PbTiO2S (P4/mmm)
functional: PBEsol
volume: 15.1 Å³/atom